ωB97M-V/C-PCM//B3LYP-D4 predicts that wet-chemical oxidation of the Ge–Ge bond in the germanium model GeH(OH)2-GeH3 with aqueous H2SO5 as the oxidant (3 additional explicit water molecules, 1 M preassociated etchant, stepwise oxidation) (remark: this method missed its lab check) has a relative Gibbs energy of the pre-reactive complex (25 °C, separated reactants as zero) of 11.1 kJ/mol, a Gibbs free energy change at 25 °C from the separated reactants to transition state 1 (Ge-O bond-forming step) of 33.3 kJ/mol, a Gibbs free energy at 25 °C of adduct intermediate Int1 referenced to the infinitely separated reactants of 22.2 kJ/mol, a G_rel of the 2nd TS (H transfer, 25 °C, reference: reactants at infinite separation) of 23.0 kJ/mol, a Gibbs free energy of the second intermediate (adduct) relative to the separated reactants at 25 °C of 25.0 kJ/mol and a free energy of the product complex with respect to the isolated reactants at 25 °C of -377.0 kJ/mol.
hybrid DFT (HSE06) predicts that a regular Si-Si bond with added NH near the interface of SiO2 on relaxed Si0.25Ge0.75(001) (0.7 Å from interface 2 on the Si0.25Ge0.75 side) (remark: one site in one model; its rebonding leaves an atom further out short of a bond) has a total spin magnetic moment (q = -1) of 1 μ_B and a maximum Hirshfeld spin moment on a single atom (Si), charge state -1 of 0.51 μ_B.
PBEsol ΔSCF on r²SCAN+rVV10 geometries gives a C atom (bonded to H, 2 C and Hf; C-C 1.40 to 1.43 Å, C-Hf 2.50 Å; one of 3 alike) of intact adsorbed Hf(MeCp)2Me(OMe) on bare Ru(0001) (coverage 0.63 per nm²) (remark: not checked against measurements; partly dissociated, with a bond stretched by over 18%; at best metastable, as a reacted form is lower) a core-level C 1s binding-energy shift (relative to C bonded to H, 2 C and Hf in gaseous Hf(MeCp)2Me(OMe), a weighted mean over 8 such atoms, after adding the adsorbate-free surface's work function) of -0.22 eV.
r²SCAN on r²SCAN+rVV10 geometries predicts that a C atom (in CH3O3S; bonded to 3 H and S) of the adsorbed product of the step OH* + MeSO3H → O3SMe* + H2O on (001)-oriented anatase TiO2 after surface hydroxylation (4.7 × 10¹⁴ terminal OH groups/cm²) (adsorbed at a surface density of 0.78 × 10¹⁴ per cm²) (remark: the real surface's full reconstruction is left out; the product may have lower forms) has a ground-state q_Bader(C) of -0.17 e, an atoms-in-molecules (AIM) charge on C with the core vacancy present and its charge counted of -1.20 e and a Bader electrons gained by the adsorbate upon core-hole creation (overestimates the charge transfer) of 0.15.
DD-RSH-CAM gives a C dopant on a La site in C-type lanthanum oxide (substitutional on Wyckoff letter d (multiplicity 24), surrounded by 6 oxygen atoms averaging 2.45 Å away) a nearest-neighbour distance dNN of C (neighbour: O), charge +1 of 1.27 Å, a C displacement from the ideal lattice site, charge state +1 of 1.66 Å, a nearest-neighbour distance dNN of C (neighbour: O), charge -1 of 1.28 Å and a C displacement from the ideal lattice site, charge state -1 of 1.95 Å.
optB88-vdW//rev-vdW-DF2 gives the reaction CH* → C* + H* on Al-terminated D023-ZrAl3(110) (remark: not checked against measurements) a ΔE_rxn (species adsorbed separately) of 0.62 eV.
r²SCAN+rVV10 predicts that a freestanding (101)-oriented tetragonal Hf0.5Zr0.5O2 (P42/nmc) thin film with a thickness of 6 cation layers (indexed on a 3.6 × 3.6 × 5.2 Å cell, Hf and Zr in alternate planes, with 2 H2O taken up on each face, doped with 1 Ge for Hf per 45 Å² cell, dopants in the second cation layer at the face with the higher vacuum level before doping) (remark: not checked against measurements; sensitive to the arrangement of H) has a Δ(ΔE_vac) on doping (higher minus lower vacuum-level face of the undoped film) of -0.05 eV.
binary-encounter-Bethe (BEB) theory on Hartree-Fock orbitals with an ωB97M-V threshold predicts that gaseous ZnHCl (name: chlorohydridozinc) (remark: this method missed its lab check) has a peak value of the total electron ionisation cross-section Q_ion of 6.54 Å².
DFT (r2SCAN) gives the Ti-O pair (Ti on Rh's site and interstitial O) in Rh [Fm-3m] (108-site supercell, 4.18 Å apart, sharing 1 host neighbour, O beside 4 Rh) a d_min(O-Rh) of 1.91 Å.
hybrid DFT (HSE06) gives C on O's site in B-Nb2O5 [C2/c] (on the 8f site with 2 Nb neighbours at a mean 1.94 Å) (remark: a charge may not be stable; the host's gap is unsure) a (+4/+1) charge transition level below the CBM of 0.79 eV.
PBEsol on HSE06 geometries predicts that a W dopant on a Sn site in rutile tin dioxide (charge +1, spin 1/2, about D2h symmetry, nucleus: O with 3 Sn at 2.06 to 2.08 Å, 3.8 Å from the atom with the most spin, mean of 4 alike) (remark: sensitive to the k-mesh) has a ¹⁷O hyperfine coupling (Axx + Ayy + Azz)/3 of -13.4 MHz, a ¹⁷O dipolar hyperfine coupling T (A∥ = a_iso + 2T) of -1.51 MHz, an eQV_zz/h at the ¹⁷O nucleus of 6.60 MHz and a site spin magnetisation (Voronoi-cell integration) of 0.011 electrons.
RPBE ΔSCF on r²SCAN+rVV10 geometries gives a C atom (bonded to 2 H, N and C; C-N 1.45 Å, C-C 1.53 Å) of intact adsorbed Hf(NEtMe)4 on TiN(100) (clean surface) (adsorbed at a surface density of 0.56 × 10¹⁴ per cm²) (remark: not checked against measurements; the hole is probably overscreened in this small cell; a charge-transfer final state, so the main line may lie higher) a core-level C 1s binding-energy shift (relative to C bonded to 2 H, N and C in gaseous Hf(NEtMe)4, after adding the adsorbate-free surface's work function) of -1.29 eV.
LAK on r²SCAN geometries gives an O atom (of a hydroxyl; neighbours Zn at 1.94 Å (which has 4 O), In at 2.29 Å (5 O), In at 2.33 Å (6 O); H at 0.969 Å; 0.97 Å from the defect) at interstitial H (charge +1; as a hydroxyl; nearest metals Zn at 2.3 Å, Zn at 2.5 Å, In at 2.6 Å, In at 2.8 Å and In at 2.8 Å) in amorphous indium gallium zinc oxide with an atomic ratio of In:Ga:Zn = 3:1:1 (remark: such values missed their lab check; a learned potential made the glass; includes a lasting rearrangement of the glass) an oxygen-17 quadrupolar coupling C_Q of -6.76 MHz and an electric field gradient asymmetry parameter of 0.61.
r²SCAN + one-dimensional multiphonon theory with HSE06 coupling gives a P dopant on a Ge site neighboring a Si monovacancy in zinc-blende SiGe (alloy with ordered site occupancy, spin-only moment 1 μ_B at charge state 0, 2 μ_B at charge state -1) (remark: the spin is unsure; other routes probably dominate; such values missed their lab check badly, and real capture can be far faster) a direct multiphonon-emission cross section for conduction-band electron capture at 300 K, q = 0 of 7.2e-20 cm².
DFT (r2SCAN) gives diffusion of the pair of substitutional S and a vacancy on Si sites along the coincidence interface of C54 TiSi2(001) with Si-terminated 3C-SiC(111) (3:7 commensurate surface cells, twist angle 10.7°, in-plane strains of 1.6% and 1% in SiC, axes chosen so that a < b < c) (remark: this method missed its lab check; an idealized interface) a segregation energy referenced to the identical defect in bulk TiSi2 (negative values favor segregation) of -2.49 eV.
r²SCAN+rVV10 predicts that (Ca, Nb)-codoped t-ZrO2 (P42/nmc) with dopants on 6.25% and 12.5% of cation sites, respectively (relaxed lattice parameters and positions (zero stress), one Zr26Nb4Ca2O64 SQS, no configurational averaging) has a Q_Bader(Nb), mean of 2.86 e, a Q_Bader(Zr), mean of 2.69 e, a Q_Bader(Ca), mean of 1.59 e and a Q_Bader(O), mean of -1.32 e.
HSE06 on r²SCAN geometries predicts that an In atom (with a share of the trapped electrons; neighbours O at 2.07, 2.17, 2.21 and 2.23 Å; nearest metal Zn at 3.04 Å; 1.83 Å from the defect) at an O vacancy with one H 3.8 Å away (charge -1; as H on metal; the missing O was bonded to 1 Ga and 2 Zn; the metals nearest to the vacant site are In at 1.6 Å, In at 1.8 Å, Zn at 1.9 Å, Zn at 3.5 Å and In at 3.6 Å) in amorphous In-Ga-Zn oxide (In:Ga:Zn = 5:1:3) (remark: such values missed their lab check, which had only other elements; a learned potential made the glass; it may ionize in a larger cell; metals trap two of the electrons, and in HSE06 such forms are almost never as stable as charge +1) has a quadrupole coupling constant C_Q of ¹¹⁵In of -315 MHz and an electric field gradient asymmetry parameter of 0.41.
hybrid DFT (HSE06) gives interstitial H in amorphous In-Al-Zn oxide (In:Al:Zn = 3:1:2) (mean over samples) (remark: a learned potential made the glass; not checked against measurements; the RPA puts such levels lower in energy) a +1/-1 charge-state transition level measured downward from the CBM (each charge at its preferred site, non-hydride configurations excluded at -1) of -0.93 eV.
hybrid DFT (HSE06) predicts that interstitial O near the interface of amorphous HfO2 on amorphous Al2O3 (1.5 Å into the amorphous Al2O3 from interface 1, bonded to 2 O at charge +2, bonded to 2 Al + 1 Hf at charge -2) (remark: one site in one model; a metastable level; the glass itself may hold the carrier; this method missed its lab check; includes rebonding) has a vertical CTL (+1 → 0) referenced to the VBM of a-HfO2 of 3.01 eV, a Franck-Condon shift in the final state of the +1 → 0 charge transition of 2.94 eV and a mass-weighted distortion ΔQ (+1/0) of 7.9 amu^½ Å.
hybrid DFT (HSE06) gives an Ag dopant on a Si site in 4H-silicon carbide (4H polytype, charge 0, spin 3/2, on the hexagonal site of Si, about C3v symmetry, nucleus: Si with 4 C at 1.85 to 1.89 Å, 3.13 Å from the atom with the most spin, mean of 3 alike) (remark: the isotropic part lacks core polarization) a Fermi-contact hyperfine coupling a for silicon-29 of 5.33 MHz and an anisotropic ²⁹Si hyperfine constant b (A∥ = a + 2b) of -0.31 MHz.
r²SCAN+rVV10//rev-vdW-DF2 gives a MoBr4 adsorbate on Si-terminated Mo3Si(110) bearing 5.9 I atoms nm⁻² (cell cross-section 1.35 nm^2) (remark: the same calculation in rev-vdW-DF2 missed its lab check on clean surfaces; an adsorbed state may be short-lived) an adsorption energy E_ads (negative = bound) of -0.48 eV.
r²SCAN on r²SCAN+rVV10 geometries gives a C atom (bonded to 3 H and C; one of 12 alike) of intact adsorbed Hf(OtBu)4 on bare Cu(111) (coverage 0.67 per nm²) (remark: a charge-transfer final state, so the main line may lie higher) an atoms-in-molecules (AIM) charge on C with the core vacancy present and its charge counted of -1.12 e and a Bader electrons gained by the adsorbate upon core-hole creation (overestimates the charge transfer) of 0.45.
harmonic transition-state theory on rev-vdW-DF2 predicts that the reaction MoHCp2* → MoH(Cp)* + (Cp)* on Mo/N-terminated β-Mo2N(001) (remark: this method missed its lab check on barriers; an adsorbate's ring lies on the surface, and has nearly left its metal; no saddle, as the path falls straight to the products) has a log10 of the forward rate constant in s⁻¹ at 200 °C of 12.3, a log10 of the forward rate constant in s⁻¹ at 300 °C of 12.4 and a log10 of the forward rate constant in s⁻¹ at 400 °C of 12.5.
ωB97M-V//r²SCAN+rVV10 predicts that AsH3 adsorbed on amorphous Al2O3 (F: 7.2 nm⁻²) (molecular adsorption, coverage 0.90 nm⁻²) (remark: not checked against measurements; one small patch, and a learned potential made the glass; the surface is metastable, as it has a lower form) has an adsorption energy (negative if bound) of -0.70 eV.
HSE06 on r²SCAN geometries gives an O atom (bonded to 2 In and 1 Ga; 2.51 Å from the defect) at interstitial H (charge -1; as H on metal; nearest metals In at 1.9 Å, In at 1.9 Å, In at 2.8 Å, Ga at 3.0 Å and Ga at 3.1 Å) in amorphous indium gallium zinc oxide with an atomic ratio of In:Ga:Zn = 2:3:1 (remark: such values missed their lab check; a learned potential made the glass; usually not the lowest form at this charge; includes a lasting rearrangement of the glass) an oxygen-17 quadrupolar coupling C_Q of 6.66 MHz.
binary-encounter-Bethe (BEB) theory on Hartree-Fock orbitals with an ωB97M-V threshold predicts that gaseous InF2Br (name: bromodifluoroindium) (remark: this method missed its lab check) has a peak value of the total electron ionisation cross-section Q_ion of 8.76 Å².
rev-vdW-DF2 predicts that the reaction CH2NC* → CH2* + CN* on Al/Cu-terminated η2-CuAl(001) (axes b < c < a) (remark: not checked against measurements) has a ΔE_rxn (species adsorbed separately) of -0.59 eV.
rev-vdW-DF2 gives the reaction SiH3N(CH3)2* → N(CH3)2* + SiH3* on Si-terminated PtSi(011) (axes b < a < c) precovered with 3.8 PF3 per nm² (cell cross-section 1.58 nm^2) (remark: this method missed its lab check on clean surfaces' barriers; the barrier may be far too high, as the path may not begin at the reactant's lowest pose; counts from the reactant's rearranged layer; the top may be too high, as its layer is in a higher form than the reactant's) a transition-state destabilization relative to the clean surface, both energies referenced to the gas (positive = less stable) of 0.70 eV.
binary-encounter-Bethe (BEB) theory on G0W0 levels//ωB97X-D3(BJ) predicts that gaseous CF2=CH (name: 2,2-difluorovinyl radical) (remark: not checked against measurements) has a 12 eV total electron ionisation (EI) cross-section of 0.110 Å², a 15 eV total electron ionisation (EI) cross-section of 0.489 Å², a 20 eV total electron ionisation (EI) cross-section of 1.32 Å², a 30 eV total electron ionisation (EI) cross-section of 3.20 Å², a 50 eV total electron ionisation (EI) cross-section of 5.16 Å² and a 70 eV total electron ionisation (EI) cross-section of 5.89 Å².
r²SCAN ΔSCF on r²SCAN+rVV10 geometries predicts that a surface Zr atom (bonded to 6 O and H; 1.3 Å below the adsorbate-free surface's top heavy atom) beside intact adsorbed SiH2Cl2 on hydroxylated monoclinic ZrO2(-111), with 4.5 bridging OH per nm² (coverage 0.75 per nm²) (remark: its lab check passed, but had no case like this; at best metastable, as a reacted form is lower; a bond of the surface opens; less sure for a transition metal in a compound) has a Zr 3d5/2 relative binding energy (substrate line set to zero) of 0.25 eV, a Zr 3d5/2 initial-state shift vs. the substrate line of 0.26 eV and a core-hole screening contribution to the Zr 3d5/2 BE shift relative to the substrate signal of -0.01 eV.
LC-ωPBE-D3(BJ)/SMD//B3LYP-D4 predicts that the aqueous cleavage of the B-O bond of B(OH)2-OSi(OH)3 (a cluster model of borosilicate glass) by HF (1 further explicit water, etchant at 1 mol/L, associative path) (remark: this method missed its lab check) has a free energy of adduct intermediate IM3 with respect to the isolated reactants at 25 °C of 40.7 kJ/mol and a free energy of the product complex with respect to the isolated reactants at 25 °C of 16.7 kJ/mol.
optB88-vdW//rev-vdW-DF2 gives the reaction Ir(MeCp)(cod)* → Ir(cyclo[C(CH2)CHCHCHCH])(cod)* + H* on Ir(211) precovered with 7.7 O per nm² (1.82 nm² cell, cod: 1,5-cyclooctadiene) (remark: the same calculation in rev-vdW-DF2 missed its lab check on clean surfaces' barriers; an adsorbed state may be short-lived) an ETS − EIS, with the adsorbed reactant as initial state of 1.36 eV.